Computed values

| Compound | System | Functional | Remark | Result |
|---|---|---|---|---|
| NH₃-aided aqueous reaction of water with the AlN model cluster Al(OH)₂(H₂O)-NHAl(OH)₂(H₂O) that breaks the Al–N bond | hydrolytic pathway, 1 M etchant, 3 added explicit waters | r2SCAN-D4/SMD//B3LYP-D4 | this method missed its lab check; includes the metal's uptake of water; the metal may hold too few waters; forms with a further bridge, which can be much lower, were left out | Gibbs free energy of activation for Al–N bond cleavage at 25 °C relative to the separated reactants 11.2 kJ/mol; Gibbs energy ΔG of the post-reactive complex relative to the reactants at infinite separation (25 °C) -83.2 kJ/mol |
| water-phase oxidation of Si-H in the SiGe model cluster SiH(GeH₃)₂-H by H₂O₂ with HCl | +3 explicit H2O, [preassociated etchant] = 1 M, one-step oxidation | ωB97M-V/SMD//B3LYP-D4 | this method missed its lab check; probably too high, as this functional overestimates saddles with a long O-O bond | Gibbs energy of the transition state relative to the separated reactants (Si-O forms, H-O forms, Si-H breaks, O-O breaks and H transfer, 25 °C) 141.9 kJ/mol |
| aqueous-phase oxidation of the germanium–silicon bond in GeH₂(SiH₃)-SiH₃ (a model cluster for SiGe) using H₂O₂ as the oxidant along with HCl | +3 explicit H2O, [preassociated etchant] = 1 M, one-step oxidation | PBE0-D3(BJ)/SMD//B3LYP-D4 | this method missed its lab check | relative Gibbs energy of the TS referenced to separated reactants (Ge-O forms, Si-O forms, Ge-Si breaks, O-O breaks, 2 H transfers, 25 °C) 123.4 kJ/mol |
| oxidation by aqueous H₂SO₅ of the Ge–H bond in SiGe modeled as a GeH(SiH₃)₂–H cluster | +3 explicit H2O, [preassociated etchant] = 1 M, one-step oxidation | ωB97M-V/SMD//B3LYP-D4 | this method missed its lab check; probably too high, as this functional overestimates saddles with a long O-O bond | Gibbs energy of the transition state relative to the separated reactants (Ge-O forms, H-O forms, Ge-H breaks, O-O breaks and H transfer, 25 °C) 129.6 kJ/mol |
| the aqueous oxidation of the Ge-Ge bond of GeH(GeH3)(SiH3)-GeH3 (a cluster model of SiGe) by peracetic acid | 3 further explicit waters, etchant at 1 mol/L, one-step oxidation | LC-ωPBE-D3(BJ)/SMD//B3LYP-D4 | this method missed its lab check | ΔG‡ relative to separated reactants for 2 Ge-O bonds forming, Ge-Ge bond breaking, O-O bond breaking and H transfer, 25 °C 176.5 kJ/mol |
| Si–Si bond cleavage in the silicon cluster model SiH₃-SiH₃ by HF in water | direct path (no adduct), 1 extra explicit water, 1 M etchant | r2SCAN-D4/SMD//B3LYP-D4 | this method missed its lab check; a structure keeps a stray imaginary mode | activation free energy with respect to the isolated reactants at 25 °C (Si–Si scission with Si–F formation and 2 H transfers) 145.3 kJ/mol |
| H₂O₂/HF oxidation of the Ge-Ge bond in GeH(GeH₃)₂-GeH₃, a cluster model of germanium, in water | +3 explicit H2O, [preassociated etchant] = 1 M, one-step oxidation | ωB97M-V/C-PCM//B3LYP-D4 | this method missed its lab check; probably too high, as this functional overestimates saddles with a long O-O bond | ΔG‡ relative to separated reactants for 2 Ge-O bonds forming, Ge-Ge bond breaking, O-O bond breaking and H transfer, 25 °C 164.6 kJ/mol |
| the aqueous cleavage of the Ge-Se bond of GeH2(OH)-SeGeH3 (a cluster model of GeSe) by H3PO4 | 3 further explicit waters, etchant at 1 mol/L, direct path with no adduct | ωB97M-V/SMD//B3LYP-D4 | this method missed its lab check; no saddle was found, so a constrained structure stands in for it | ΔGTS vs. isolated reactants (Ge–O formation + Ge–Se scission, T = 25 °C) 81.3 kJ/mol |